First-principles data

| Formula | Symmetry | Case | Functional | Remark | Result |
|---|---|---|---|---|---|
| InGaZnO4 | P2/m | Sn on Ga's site next to interstitial H, an ordered alloy | HSE06 hybrid DFT | - | ε(+2/0) − E_v 2.85 eV; E_c − ε(+2/0) 0.13 eV |
| Sr3In2P4 | Pnnm | (110) surface, ending in P over In, Sr and P, from the bulk band edges | HSE06 hybrid DFT | - | ionisation energy 4.55 eV |
| ferroelectric orthorhombic HfO2 | - | Ir-for-Hf substitution | r²SCAN with HSE06 band edges | further charges may be stable | ε(+3/+2) − E_v 0.61 eV; E_c − ε(+3/+2) 5.48 eV; ε(+2/+1) − E_v 0.93 eV; E_c − ε(+2/+1) 5.16 eV; ε(+1/0) − E_v 1.77 eV; E_c − ε(+1/0) 4.31 eV |
| SrZnSn(PO4)2 | P-1, triclinic | O-site vacancy, atomic position 2i: 0.17, 0.49, 0.39 | r²SCAN with HSE06 band edges | further charges may be stable | ε(+2/0) − E_v 1.87 eV; E_c − ε(+2/0) 2.66 eV |